Simulation summary

Task: estimate the r²SCAN+rVV10 result for zinc blende ZnO with Mn on 16.7% of the cation sites (stress-free, one quasi-random Zn40Mn8O48 cell) (remark: not checked against measurements; a structure has almost no gap, so the k-mesh may be too coarse; an electronic state is unsure).
Answer: ΔE relative to wurtzite 16.4 meV per formula unit

Task: estimate the RPBE//rev-vdW-DF2 result for Si2H6* → SiH3SiH2* + H* over Ni-terminated δ-Ni2Si(100) (axes b < a < c) in the presence of 5.7 Cl per nm² (periodic surface cell of 1.05 square nanometres) (remark: the barrier may be too high, as the path starts above the reactants' lowest state; the saddle has no imaginary mode on a rigid slab).
Answer: transition-state level on the energy profile, with the gas-phase reactant as zero 0.33 eV and transition-state energy relative to that on the clean surface, both referenced to the gas phase 2.36 eV

Task: estimate the r²SCAN+rVV10 result for the reaction O-H* + O-SiH3* → (O)2SiH2* + H2 (later ligand exchange; following O-H* + SiH3(NiPr2) → O-SiH3* + HNiPr2; the grafted Si is bonded to two O of the surface) on hydroxylated m-HfO2(-111) (2.3 terminal OH nm⁻², 2.3 bridging OH nm⁻²) (computational cell spanning 1.31 nm^2) (remark: not checked against measurements).
Answer: energy of reaction including desorption of the gaseous product 0.06 eV, ΔE_rxn to the separated products at the best site found -0.39 eV and reaction energy to the adsorbed products, before desorption 0.18 eV

Task: estimate the rev-vdW-DF2 result for I elimination from adsorbed cyclo[CH(SiI)CHCHCHCH] to adsorbed cyclo[CH(Si)CHCHCHCH] plus adsorbed I on the Si-terminated Mo5Si3(110) surface (remark: this method missed its lab check; a bond is so stretched that an adsorbate may be little more than its pieces; the barrier may be far too high, as the path may not begin at the reactant's lowest pose).
Answer: intrinsic activation energy of the surface step, from the adsorbed reactant 0.63 eV

Task: estimate the GGA-PBEsol result for the band of the O-C stretch of CH3 bonded to O (the 3rd highest in wavenumber of 3 such; one mode per cell) at the reacting site before the step O-Hf(OMe)3* → O-HfH(OMe)2* + H2C=O (earlier: Hf(OMe)4 monomer binds at O-H and loses OMe as MeOH) on α-cristobalite SiO2(101) surface with 4.9 single silanol groups per nm² (slab model with a cell area of 1.6 nm²) (remark: such values missed their lab check in r2SCAN+rVV10).
Answer: harmonic vibrational frequency 1067 cm^-1

Task: estimate the HSE06 ΔSCF on r²SCAN geometries result for the F-La pair (F_O–La_Hf) in ZrHfO4 (space group Pc) (polar orthorhombic phase, Hf and Zr in alternate (001) planes, charge 0, on the O site with 2 Hf at 2.04 to 2.13 Å and 1 Zr at 2.17 Å, atom: Hf with 6 O at 2.08 to 2.23 Å and 1 F at 2.10 Å, 2.1 Å from the defect) (remark: such values missed their lab check, which had only other elements; the frozen core may make Hf's shifts 10 to 20% too large).
Answer: change in hafnium 4f binding energy from its perfect-crystal value 0.31 eV

Q: What does r²SCAN+rVV10//rev-vdW-DF2 give for the reaction cyclo[C(CH3)(NCH3)N(CH3)SiH2]* → SiH2N(C(CH3)(NCH3))(CH3)* on Ni/Si-terminated NiSi(010) (axes b < a < c) (remark: the same calculation in rev-vdW-DF2 missed its lab check; a bond is so stretched that an adsorbate may be little more than its pieces; the barrier may be far too high, as the path may not begin at the reactant's lowest pose; the path may not begin at the reactant's pose)?
A: The intrinsic activation energy of the surface step, from the adsorbed reactant is 0.37 eV.

Q: What does GGA-PBEsol give for the band of the in-plane vibration of H bonded to three Mo (mixed with the up-and-down vibration of H bonded to three Mo; 2 modes per cell) at the reacting site after the step Me* → CH2* + H* (earlier: Me is adsorbed alone) on clean (110) surface of molybdenum (slab model with a cell area of 1.1 nm²) (remark: not checked against measurements; the product may have lower forms)?
A: The IR intensity per cell from the dynamic dipole normal to the surface is 0.4 km/mol.

Task: estimate the RPBE//rev-vdW-DF2 result for the reaction Ru(cymene)(tmm)* → Ru(CH2C(CH)CH2)(cymene)* + H* on Ru(0001) precovered with 7.5 O per nm² (1.59 nm² cell, cymene: p-cymene, tmm: trimethylenemethane) (remark: the reactant is unbound in this method, so this means little).
Answer: intrinsic activation energy of the surface step, from the adsorbed reactant 0.78 eV

Q: What does harmonic transition-state theory on optB88-vdW//rev-vdW-DF2 give for RhF6* → RhF5* + F* on Rh(111) already carrying 9.9 × 10¹⁴ O adatoms/cm² (periodic surface cell of 1.01 square nanometres) (remark: the same calculation in rev-vdW-DF2 missed its lab check on clean surfaces' barriers; the layer rearranges into a higher form than its reference, and a lower one may exist; the barrier may be too high, as the path starts above the reactants' lowest state; the search may have missed a lower arrangement of the layer; no saddle was found on the path; may be too fast, as any rise to the separated fragments isn't counted)?
A: The log10(k_1/s⁻¹), forward step, T = 200 °C is -1.1, the log10(k_1/s⁻¹), forward step, T = 300 °C is 1.5 and the log10(k_1/s⁻¹), forward step, T = 400 °C is 3.4.

Q: What does HSE give for Cd substituting for Al in alpha-Al2O3 (charge +1, spin 1, about C3 symmetry, nucleus: Al with 6 O at 1.85 to 1.98 Å, 1.88 Å from the atom with the most spin, mean of 3 alike) (remark: the isotropic part lacks core polarization)?
A: The ²⁷Al principal hyperfine constant A_ii (smallest in magnitude) is -3.48 MHz, the ²⁷Al principal hyperfine constant A_ii (middle in magnitude) is -5.02 MHz and the largest-magnitude principal value of the ²⁷Al hyperfine tensor is -5.16 MHz.

Task: estimate the r²SCAN+rVV10 result for the reaction Cu(OH)* → Cu vacancy + Cu(OH)(g) at a top Cu atom (originally bonded to 3 Cl) on CuCl (110) surface (in-plane supercell area: 1.60 nm2) (remark: not checked against measurements; the whole slab distorted, so it may not be the real surface).
Answer: energy to desorb the etch product 3.40 eV